Computed values

Task: estimate the Stillinger-Weber (force field) result for Cd3ZnTe4 (P3m1).
Answer: G_VRH 20.03 GPa, Hill-averaged Young's modulus 52.43 GPa, C11 77.25 GPa, C12 33.91 GPa, C13 29.01 GPa and C33 73.61 GPa